First-principles data

- CdNa2TeS (P3m1): r²SCAN+rVV10 (remark: without LO-TO splitting) highest phonon wavenumber at q = 0 (without LO–TO splitting) 260 cm^-1
- defect-spinel Al2S3: r²SCAN average vibrational frequency of the aluminum atoms 291 cm^-1, average vibrational frequency of the sulfur atoms 271 cm^-1
- Cs2Hg3Se4 (Ibam): r²SCAN+rVV10 and r²SCAN frequency ω of the strongest infrared-active mode 233 cm^-1, integrated IR intensity (strongest peak) 167 km/mol, sum of infrared (IR) band intensities 956 km/mol, ω_LO,max 245 cm^-1
- RhBa4SbO8 (Cmmm): r²SCAN + SOC (remark: The undoped crystal's own electrons and holes change the coefficient by 10 μV/K or more up to 10¹⁹ per cm³ at 600 K and up to 10²⁰ at 900 K, and the second set's often at heavier doping and lower temperature too. Those values, of which some even have their sign reversed, hang on the gap, and on giving electrons and holes the same relaxation time. r2SCAN usually makes a gap too narrow. HSE06 gives these bands a gap of 1.84 eV) undoped conductivity σ along lattice vector c divided by scattering time τ at 300 K 0.00046 ×10¹⁸ per Ω m s, undoped conductivity σ along lattice vector c divided by scattering time τ at 600 K 0.15 ×10¹⁸ per Ω m s, undoped conductivity σ along lattice vector c divided by scattering time τ at 900 K 1.3 ×10¹⁸ per Ω m s
- In2BaTe4 (P4/nbm), evaluated at temperature T = 600 K: r²SCAN+rVV10 κ_L along a 0.66 W/(m·K), b-axis lattice thermal conductivity 0.66 W/(m·K), LTC along the c-axis 1.1 W/(m·K)
- Sc2Te3 (P21/m): r²SCAN+rVV10 and r²SCAN Fröhlich α (electrons) 0.731, electron polaron binding energy E_p 21 meV, electron polaron effective mass 0.78 m0, dimensionless Fröhlich hole–phonon coupling constant 0.450, E_b (hole polaron) 13 meV, polaron mass for holes 0.29 m0
- MnNaAs (P4/nmm), evaluated at temperature T = 300 K: r²SCAN median MFP of heat-carrying phonons 19 nm, median v_g (heat carriers) 2.2 km/s, median relaxation time τ of the heat carriers 8.4 ps
- scheelite-type WBaO4, electron transport: HSE06 + SOC maximum S²σ/τ at 300 K 17 ×10¹⁰ W/(m K² s), maximum S²σ/τ at 600 K 27 ×10¹⁰ W/(m K² s), maximum S²σ/τ at 900 K 27 ×10¹⁰ W/(m K² s)
- WMg2CaN4 (Pmn21), evaluated at temperature T = 300 K: r²SCAN κ_L along a 22 W/(m·K), b-axis lattice thermal conductivity 13 W/(m·K), LTC along the c-axis 17 W/(m·K)
- Ba4GeP4 (P-43n): r²SCAN+rVV10 and r²SCAN frequency ω of the strongest infrared-active mode 132 cm^-1, integrated IR intensity (strongest peak) 1703 km/mol, sum of infrared (IR) band intensities 4799 km/mol, ω_LO,max 334 cm^-1
- Bi4Te3Se3 (R3m): r²SCAN+rVV10 and r²SCAN largest longitudinal piezoelectric stress constant 0.26 C/m2, maximum longitudinal piezoelectric coefficient d_33* 8.4 pC/N, largest shear piezoelectric modulus d 15.0 pC/N, magnitude of the hydrostatic piezoelectric coefficient d_h 6.6 pC/N, piezoelectric voltage constant g_33 maximized over crystal orientation 48.1 mV m/N, maximum thickness-mode electromechanical coupling coefficient k_t² 1.1 %
- NdKGeS4 (P21), evaluated at temperature T = 300 K: r²SCAN+rVV10 median group speed of heat-carrying modes in the direction of poorest heat conduction 1.1 km/s, median phonon lifetime (heat-carrying modes, minimum-κ direction) 10 ps